cubic PdRhNb6 (Pm-3) / r²SCAN / ωp 2.72 eV / RMS Fermi velocity 2.41 ×10⁵ m/s / product of resistivity and mean free path 18.2 ×10⁻¹⁶ Ω m²
RaAg2SnS4 (I222) / r2SCAN+rVV10 / n(Ag 4d) per atom summed over filled states 9.8 / band center ε_4d − E_VBM of occupied Ag states -4.02 eV / n(Sn 5s) per atom summed over filled states 1.2 / band center ε_5s − E_VBM of occupied Sn states -9.50 eV / n(Sn 5p) per atom summed over filled states 2.0 / n(S 3p) per atom summed over filled states 4.9
monoclinic Rb4U3O16As2 (P2_1/m) / r²SCAN / bulk-to-shear modulus ratio 1.71 / P-wave velocity VP 3.67 km s⁻¹ / shear sound velocity 2.10 km s⁻¹ / average speed of sound 2.34 km s⁻¹ / Debye temperature θD 269 K / κL,min 0.65 W/m·K
cubic HgLi3 (Fm-3m) / r²SCAN / elastic modulus c11 29.4 GPa / elastic modulus c12 26.0 GPa / elastic modulus c44 21.1 GPa
monoclinic C5H5BBrF4N (C2/c) / r2SCAN+rVV10 shifted to the HSE06 gap / lowest photon energy with direct absorption coefficient α_dir ≥ 1 μm⁻¹ 4.92 eV / calculated onset–gap separation (E_onset − E_gap) 0.13 eV / lowest photon energy with direct absorption coefficient α_dir ≥ 10 μm⁻¹ 5.03 eV / coefficient of direct absorption for 589 nm light 0.00 per μm / theoretical maximum power conversion efficiency of a 0.5 μm thick solar cell from direct absorption 0.0 %
tetragonal GaPd7Ca2P3 (I-4m2) / r²SCAN / calculated band-gap energy 0.00 eV
monoclinic Cr2MnTe6 (C2/m) / r2SCAN+rVV10 / elastic modulus c46 9.4 GPa
Sr4Ca3 (Immm) / r²SCAN / theoretical density 2.23 g/cm3